When Al1 C1 Cr1 Ta1 (space group No. 187) is calculated with N12, the net magnetic moment μ is 0.10 μ_B/atom. When a (0 0 1) slab of B12 Pu1 (space group No. 225) (7.4 Å film) is calculated with HSE06, the net magnetic moment μ is 0.49 μ_B/atom. When a 2D slab of Cl1 Cr2 I1 Se2 (space group No. 25) (2 layers) is calculated with rVV10, the net magnetic moment μ is 1.00 μ_B/atom. We ran r2SCAN on a (11-20) slab of hexagonal perovskite RbCoCl3 (space group No. 194) (10.4 Å film) and found that its net magnetic moment μ is 0.60 μ_B/atom. We ran HSE06 on Cd1 Cs2 F6 Ni1 (space group No. 225) (remark: not the ground state) and found that its net magnetic moment μ is 0.20 μ_B/atom. We ran r2SCAN on a (1 1 0) slab of Ba2 La1 O6 Rh1 (space group No. 225) (9.0 Å film) and found that its net magnetic moment μ is 0.20 μ_B/atom. When the (110) surface of VMn2Ga (space group Fm-3m) (6.1 Å film) is calculated with PBEsol (remark: doubtful), the net magnetic moment μ is 0.81 μ_B/atom. When Cs1 Fe2 Sb2 (space group No. 139) is calculated with r2SCAN (remark: doubtful: the cells may differ in a second way, such as a distortion that only some of them made, so their differences needn't come from the stated change), the net magnetic moment μ is 0.99 μ_B/atom. We ran optB88-vdW on CuMoO4-III (space group P-1) (remark: not the ground state) and found that its net magnetic moment μ is 0.00 μ_B/atom. We ran HSE06 on a (1 1 0) slab of Ta2 Te4 Ti1 (space group No. 12) (10.4 Å film) and found that its net magnetic moment μ is 0.19 μ_B/atom. We ran WC on CoNi5Cu4 (space group P4/mmm) and found that its net magnetic moment μ is 0.31 μ_B/atom. We ran r2SCAN on LaMn2GeSi (space group I4mm) and found that its net magnetic moment μ is 1.54 μ_B/atom.